Computed values

Li2Mn3F12 [P312] by r²SCAN+U, with faces that a learned potential relaxed and DFT didn't => E_form of a 5 nm particle from MLFF-relaxed slabs not re-relaxed in DFT -2.763 eV per atom